According to DFT-PBEsol, cubic BaTiO3 (barium titanium oxide) (space group Pm-3m) (at the lattice parameters of BaSnO3) has a shear modulus (Hill average) of 83.73 GPa, a Young's modulus (Hill average) of 199.7 GPa, an elastic constant C11 of 189.5 GPa, an elastic constant C12 of 67.48 GPa and an elastic constant C44 of 103.5 GPa. In the lab, unstrained BaTiO3 (cubic, Pm-3m) shows a Young's modulus of 120 GPa (ceramic, above Tc), a C11 of 214 GPa, a C12 of 140 GPa and a C44 of 119 GPa. In the lab, unstrained BaTiO3 (tetragonal, P4mm) shows a shear modulus of 67 GPa (293 K, polycrystal average from single-crystal data).